Simulation summary

crystal; space group; case; theory; remark; result
cubic C; Fd3̄m, cubic; beryllium–germanium defect pair (Be_C–Ge_C); r2SCAN; -; "E_rel (lowest found at r = 2.52 Å, q = -2, zero at the nearest pair) -1.67 eV; E_rel (lowest found at r = 2.95 Å, q = -2, zero at the nearest pair) -1.65 eV; E_rel (lowest found at r = 3.56 Å, q = -2, zero at the nearest pair) -1.39 eV"
cubic InP; F4̄3m, cubic; magnesium–magnesium defect pair (Mg_In–Mg_In); r2SCAN; -; E_rel (lowest found at r = 5.91 Å, q = -2, zero at the nearest pair) -0.09 eV
wurtzite AlN; P6₃mc, hexagonal; boron–lithium defect pair (B_Al–Li_Al); r2SCAN; -; E_rel (lowest found at r = 4.37 Å, q = -2, zero at the nearest pair) 0.16 eV
zinc-blende GaSb; F4̄3m, cubic; beryllium–silicon defect pair (Be_Ga–Si_Sb); r2SCAN; -; E_rel (lowest found at r = 5.09 Å, q = -2, zero at the nearest pair) -0.30 eV
wurtzite GaN; -; carbon–calcium defect pair (C_Ga–Ca_Ga); r2SCAN; -; E_rel (lowest found at r = 4.5 Å, q = 0, zero at the nearest pair) 1.22 eV
monoclinic HfO₂; -; lanthanum–strontium defect pair (La_Hf–Sr_Hf); r2SCAN; -; E_rel (lowest found at r = 4.54 Å, q = -3, zero at the nearest pair) -0.05 eV
4H-SiC; -; carbon–chlorine defect pair (C_Si–Cl_C); r2SCAN; C_Si–Cl_C can rearrange into a lower defect; E_rel (lowest found at r = 3.61 Å, q = +3, zero at the nearest pair) 1.70 eV
monoclinic ZrO₂; P2₁/c, monoclinic; niobium–vacancy defect pair (Nb_Zr–V_Zr); r2SCAN; -; E_rel (lowest found at r = 4.56 Å, q = -3, zero at the nearest pair) 0.64 eV
ZB GaAs; -; tellurium–tellurium defect pair (Te_As–Te_As); r2SCAN; -; E_rel (lowest found at r = 5.67 Å, q = +2, zero at the nearest pair) -0.08 eV
α-Al2O3; R-3c; Zn on Al's site next to Zn on Al's site; r2SCAN; -; E_rel (lowest found at r = 3.85 Å, q = -2, zero at the nearest pair) -0.21 eV
cubic Sc₂O₃; -; magnesium–vacancy defect pair (Mg_Sc–V_O); r2SCAN; -; "E_rel (lowest found at r = 4.65 Å, q = +1, zero at the nearest pair) 0.62 eV; E_rel (lowest found at r = 4.8 Å, q = +1, zero at the nearest pair) 0.43 eV"
zinc-blende GaP; F-43m; Si on Ga's site next to a vacancy of Ga; r2SCAN; Si_Ga–v_Ga can rearrange into a lower defect; E_rel (lowest found at r = 5.45 Å, q = -2, zero at the nearest pair) 0.31 eV
β-Ga2O3; C2/m; Cl on O's site next to Li on Ga's site; r2SCAN; -; "E_rel (lowest found at r = 3.3 Å, q = -1, zero at the nearest pair) 1.26 eV; E_rel (lowest found at r = 3.55 Å, q = -1, zero at the nearest pair) 1.25 eV; E_rel (lowest found at r = 4.29 Å, q = -1, zero at the nearest pair) 1.23 eV; E_rel (lowest found at r = 4.49 Å, q = -1, zero at the nearest pair) 1.34 eV"
bixbyite Y₂O₃; -; hafnium–vacancy defect pair (Hf_Y–V_O); r2SCAN; -; "E_rel (lowest found at r = 4.0 Å, q = +3, zero at the nearest pair) 0.11 eV; E_rel (lowest found at r = 4.22 Å, q = +3, zero at the nearest pair) 0.03 eV; E_rel (lowest found at r = 4.47 Å, q = +3, zero at the nearest pair) -0.04 eV; E_rel (lowest found at r = 4.49 Å, q = +3, zero at the nearest pair) -0.03 eV; E_rel (lowest found at r = 4.5 Å, q = +3, zero at the nearest pair) 0.08 eV; E_rel (lowest found at r = 4.51 Å, q = +3, zero at the nearest pair) 0.08 eV"
bixbyite In2O3; Ia-3; Al on In's site next to Mo on In's site; r2SCAN; -; "E_rel (lowest found at r = 5.08 Å, q = +3, zero at the nearest pair) 0.38 eV; E_rel (lowest found at r = 5.13 Å, q = +3, zero at the nearest pair) 0.34 eV"
Ge-I; -; bismuth–bismuth defect pair (Bi_Ge–Bi_Ge); r2SCAN; -; "E_rel (lowest found at r = 4.01 Å, q = +2, zero at the nearest pair) -0.09 eV; E_rel (lowest found at r = 4.71 Å, q = +2, zero at the nearest pair) -0.15 eV; E_rel (lowest found at r = 5.68 Å, q = +2, zero at the nearest pair) -0.17 eV"
zinc-blende AlAs; -; silicon–silicon defect pair (Si_Al–Si_Al); r2SCAN; -; E_rel (lowest found at r = 5.68 Å, q = +2, zero at the nearest pair) -0.11 eV